Simulation summary

crystal	space group	theory	result
C11H9N5O	P21	r2SCAN+rVV10	electron m* (∥ a) 1.7 m0; electron effective mass along the b axis 3.8 m0; effective electron mass along c* 10 m0
AuRbI2Br	C2/m	r2SCAN+rVV10	number of electrons in occupied 4p states per Br atom 5.5; occupied Br 4p band center relative to the valence band maximum -2.29 eV